| Crystal | Symmetry | System | Theory | Result |
|---|---|---|---|---|
| Zn4SbP3I4 | Cm | - | LDA | energy of mixing from ZnSbI and ZnPI in the Cmcm structure 0.241 meV/atom |
| Dy-Ag-Au compound DyAgAu4 | I-4m2 | - | PBEsol | density of states within about 0.4 eV of the Fermi level 1.146 states/eV per atom; spin polarisation near the Fermi level -61.01 %; largest spin moment on one atom 4.617 μB |
| ordered Cd0.6Hg0.4Se0.4Te0.6 | Cm | - | PBEsol | volume 32.0 Å³ per atom |
| M-yttrium tantalate | - | C substituting for O (3-fold site), x_C = 3.12% | r2SCAN+rVV10 | net spin moment of the cell 2 μB; largest spin moment on one atom 1.027 μB |